Crystal, Method, Remark, Result
palladium (001) on a brookite-structured titanium dioxide (110) substrate, r2SCAN+rVV10, this method failed a lab check: a work of adhesion's change between two substrates, work of separation 1.18 J/m^2; work of adhesion (capped at twice the metal surface energy) 1.18 J/m^2; Young's contact angle 116 deg
I4/mmm Ba2ZnN2(001) on I-42m Cu2CdGeSe4(001), r2SCAN+rVV10, -, work of separation 1.11 J/m^2; closest atomic contact across the interface 1.89 Å; potential step due to the interface dipole -2.51 eV
silicon diselenide (010) (Ibam) grown on strontium pyrotantalate (010) (Cmcm), r2SCAN+rVV10, -, work of separation 0.271 J/m^2; closest atomic contact across the interface 3.08 Å; potential step due to the interface dipole -0.445 eV
strontium yttrium oxide (100) (Pnma) grown on RbDyS2 (0001) (R-3m), r2SCAN+rVV10, -, work of separation 0.792 J/m^2; closest atomic contact across the interface 2.82 Å; potential step due to the interface dipole 2.01 eV